DFT results

With r²SCAN, we obtain for Ba₂PdMoTe₄ (No. 2) a volume of 34.3 Å³/atom. With r²SCAN, we obtain for AgTiNbO5 (P-1) a volume of 13.6 Å³/atom. Calculations on LaCo2As3 (Pbcm) with r2SCAN+rVV10 yield a volume of 17.2 Å³/atom. Calculations on PtSc₂O₅ (No. 9) (no spin) with r²SCAN yield a volume of 11.5 Å³/atom. Calculations on YBiCoO6 (P312) with r2SCAN+U+rVV10 yield a volume of 12.4 Å³/atom. With r²SCAN, we obtain for Li₄Ba₄ScB₃₀ (No. 83) a volume of 10.2 Å³/atom. With r²SCAN, we obtain for ScTi₃N₅ (No. 12) a volume of 10.2 Å³/atom. With r2SCAN+rVV10, we obtain for PtSnS₂ (No. 7) a volume of 21.0 Å³/atom.